Calculated properties

| crystal | symmetry | system | theory | remark | result |
|---|---|---|---|---|---|
| TaSTe | No. 160 | sheet, 4 ML | r2SCAN+D3(BJ) | doubtful | electron work function 4.96 eV |
| NiAl6 | No. 166 | (11-20)-oriented surface, film 4.2 angstroms in thickness | r2SCAN | doubtful: it includes the strain energy of another functional's geometry | surface energy γ 1.30 J/m2 |